the reaction Al(N(CH3)2)3Cl* → Al(N(CH3)2)3* + Cl* on Al/Ni-terminated NiAl(110) was studied in rev-vdW-DF2, where its Al-Cl distance in the transition state (breaking bond) equals 2.46 Å, its magnitude of the transition state's imaginary frequency (rigid slab) equals 55 cm-1, its net Bader charge on the adsorbate in the transition state equals -1.02 e and its zero-point correction to the forward barrier equals -0.06 eV.